Calculated properties

| crystal | symmetry | system | method | remark | result |
|---|---|---|---|---|---|
| product complex of the gas-phase ligand exchange Pt(acac)2 + SiH2Cl2 → Pt(acac)Cl + SiH2ClOC(CH3)(CHC(CH3)(O)) | - | singlet; acac: acetylacetonate | PBE0-D3(BJ)//ωB97X-D3(BJ) | not checked against measurements | enthalpy at 298 K relative to the separated reactants -28.0 kJ/mol |
| pristine W(110) | - | reaction Hacac → acac* + H* (by O-H scission; Hacac = acetylacetone (enol)), 1.13 nm² supercell, gas pressure 10 Pa | transition-state theory on rev-vdW-DF2//r2SCAN+rVV10 | this method missed its lab check on sticking probabilities; with estimated vibrations | log10 of the rate constant of the reaction from the adsorbed state in s⁻¹ (250 °C) 5.6 |
| decomposition of chemisorbed or physisorbed Si3H8 to surface-bound SiH3SiHSiH3 and H on Co/Si-terminated CoSi2(110) | - | - | optB88-vdW//rev-vdW-DF2 | the same calculation in rev-vdW-DF2 missed its lab check; a lower path, on which other bonds change too, may exist; it probably has a faster way to split; only an estimate, as no saddle converged; a reactant or product has no intact minimum | energy of the transition state relative to the gas-phase reactant -0.37 eV |
| an isolated pair of neutral Al and Zn atoms | - | lowest electronic state found, head-on collision, by centre-of-mass energy | scalar-relativistic LDA | not checked against measurements | distance of closest approach (at 1 eV) 1.897 Å; distance of closest approach (at 3 eV) 1.721 Å; distance of closest approach (at 10 eV) 1.447 Å; distance of closest approach (at 30 eV) 1.157 Å; distance of closest approach (at 100 eV) 0.887 Å; distance of closest approach (at 300 eV) 0.677 Å |
| bare hexagonal La2O3(0001) | - | reaction MoO2Cl2 → MoO2Cl* + Cl* (dissociative adsorption), surface supercell of 1.20 nm² | r2SCAN+rVV10 | not checked against measurements | adsorption energy before reaction (negative if bound) -2.61 eV; reaction energy (from the separated reactants to the product) -3.19 eV |
| the gas-phase reaction PMe2(OiPr) → PMe2 + OiPr | - | - | a collision-limit estimate on ωB97M(2)//PBE0-D3(BJ) | not checked against measurements | log10 of an upper bound on the high-pressure rate constant in s⁻¹ (200 °C) -20.9; log10 of an upper bound on the high-pressure rate constant in s⁻¹ (300 °C) -13.8; log10 of an upper bound on the high-pressure rate constant in s⁻¹ (400 °C) -8.9 |
| O_Se in free-standing puckered monolayer GeSe | - | - | r2SCAN+rVV10+SOC | an unsure charge correction; such values missed their lab check | transition level above valence band (+2/0) -0.83 eV; transition level below conduction band (+2/0) 2.40 eV; transition level relative to the vacuum level (+2/0) -5.80 eV; transition level above valence band (0/-2) 1.66 eV; transition level below conduction band (0/-2) -0.10 eV; transition level relative to the vacuum level (0/-2) -3.31 eV |
| the reaction SiH3Cl* → SiH2Cl* + H* on Si-terminated C54-TiSi2(111) precovered with 17.6 Ti per nm² | - | 1.36 nm² cell | RPBE//rev-vdW-DF2 | the program warned about an electronic state; the path may rise further; only an estimate, as no saddle converged; a reactant or product has no intact minimum; further bonds break past the saddle | energy of the transition state relative to the gas-phase reactant -0.07 eV |
| a-InGaZnO4 | - | O atom (bonded to 2 In, 1 Ga and 1 Zn at 1.80 to 2.37 Å), pristine, quenched model 7 | LAK on r2SCAN geometries | such values missed their lab check; a learned potential made the glass; the sign means little, as η is near 1 | quadrupole coupling C_Q of ¹⁷O -3.41 MHz |
| InP (F-43m) with Be replacing 3.7% of the In atoms (7.3×10²⁰ cm⁻³) | - | periodically repeated neutral impurity, at the pure host's r2SCAN+rVV10 lattice constants, SOC not included | TASK on r2SCAN geometries | not checked against measurements | Fermi level below the valence band edge (undoped host with as many holes in jellium) 0.204 eV |
| CH3NH2* → CH2NH2* + H* step on the Si-terminated RhSi(011) slab (MnP prototype, axes b < a < c) | - | - | rev-vdW-DF2 | not checked against measurements | reaction energy (each species adsorbed separately) 0.54 eV |
| removal of one bromine atom from an isolated MoOBr2 molecule to leave MoOBr | - | - | r2SCAN-D4//ωB97X-D3(BJ) | not checked against measurements | bond dissociation energy at 0 K 3.88 eV |
| gaseous BBr3(thf) | - | thf: tetrahydrofuran | PBE0-D3(BJ) | - | dipole moment 7.27 D; HOMO energy -7.23 eV; computed HOMO-LUMO gap 6.64 eV; zero-point energy 332.2 kJ/mol; standard entropy at 298 K 445 J/(mol K); harmonic wavenumber of the strongest infrared band 679 cm-1 |
| decomposition of chemisorbed or physisorbed CH3CH(CH3)CH3 to surface-bound CH3CH(CH2)CH3 and H on Al/Co-terminated CoAl(110) | - | - | RPBE//rev-vdW-DF2 | the reactant is unbound in this method, so this means little | activation barrier from the adsorbed reactant 0.85 eV |
| reaction Ni(tmeda)* → Ni* + tmeda* on Si-terminated NiSi2(111) | - | tmeda: tetramethylethylenediamine | rev-vdW-DF2 | this method puts whole depositions too far uphill | reaction energy (each species adsorbed separately) 0.08 eV |
| gaseous Htfac⁻ | - | doublet, anion of: trifluoroacetylacetone (enol) | ωB97X-D3(BJ) | - | O-H bond length 1.020 Å; shortest C-H bond length 1.091 Å; longest C-H bond length 1.105 Å |
| bare TiN(100) versus amorphous SiO2 with 4.1 OH per nm² | - | initial uptake of WCl5 after the inhibitor acetylacetone (enol) (100 Pa; a layer with a one-molecule gap in each cell wherever it stays), precursor supplied at 10 Pa | transition-state theory on r2SCAN+rVV10 (no better than guessing on published processes) | this method missed its lab check on sticking probabilities; first steps on ideal surfaces, not a film's selectivity; one patch of a glass that a learned potential made; the slab has a lower form; this approach missed its lab check on selectivity; uptake on TiN(100) may be too high | log10 of the uptake rate on TiN(100) over that on SiO2 (250 °C) 0.1; log10 of the uptake rate on TiN(100) over that on SiO2 (400 °C) 0.7; log10 of the uptake rate on TiN(100) over that on SiO2 (550 °C) 1.2 |
| gas-phase dissociative electron attachment e⁻ + InCl(NEt2) → In(NEt2) + Cl⁻ | - | - | ωB97M-V//ωB97X-D3(BJ) | not checked against measurements | thermochemical threshold energy at 0 K -1.11 eV |
| reaction SiF(NHSiH3)3 + H2SO4 → SiH3(NH2) + SiF(NHSiH3)2(OS(O)2(OH)) in water | - | undissociated solutes at 1 mol L⁻¹ in pure water, no explicit solvent molecules | DLPNO-CCSD(T)/CBS//B3LYP-D4 plus ωB97M-V/SMD solvation | checked against only a few measurements | Gibbs energy of reaction at 25 °C -34.1 kJ/mol |
| ReTi2B2 | #127 | r2SCAN-optimized geometry | r2SCAN+SOC | - | ballistic conductance per area (across the (001) plane) 0.579 ×10¹⁵ S/m²; ballistic conductance per area (across the (100) plane) 0.318 ×10¹⁵ S/m²; ballistic conductance per area (across the (110) plane) 0.301 ×10¹⁵ S/m²; ballistic conductance per area (across the (101) plane) 0.519 ×10¹⁵ S/m²; ballistic conductance per area (across the (111) plane) 0.476 ×10¹⁵ S/m² |
| Ga4Ba | #139 | r2SCAN-optimized geometry | HSE06 + Boltzmann transport with a constant mean free path | the same calculation in r2SCAN missed its lab check; the mean Hall coefficient's sign depends on the scattering that is assumed | ordinary weak-field Hall coefficient at 295 K (negative if electron-like) (field along a) 0.394 ×10⁻¹⁰ m³/C; ordinary weak-field Hall coefficient at 295 K (negative if electron-like) (field along c) -4.25 ×10⁻¹⁰ m³/C; ordinary weak-field Hall coefficient at 295 K (negative if electron-like) (averaged over directions) -1.15 ×10⁻¹⁰ m³/C |
| Fe | #229 | H hopping between interstitial positions, ferromagnetic phase | r2SCAN on rescaled RPBE geometries | the same calculation in RPBE missed its lab check on activation energies; this functional tends to overestimate metals' moments | migration barrier for diffusion in three dimensions (without zero-point energy) 0.09 eV; migration barrier for diffusion in three dimensions (with zero-point energy from RPBE) 0.05 eV |
| Sc(acac)3 adsorbed on Sc/Si-terminated ScSi(010) (axes c < a < b) | - | acac: acetylacetonate | rev-vdW-DF2 | the program warned about an electronic state | longest C-O bond length within the adsorbate 1.41 Å |
| periclase (MgO) | - | substitutional Nb on the Mg site, chemical potentials referenced to the elemental phases | r2SCAN with HSE06 band edges | not checked against measurements | formation energy with Fermi level in mid gap 2.56 eV; most stable charge with Fermi level in mid gap 2 e |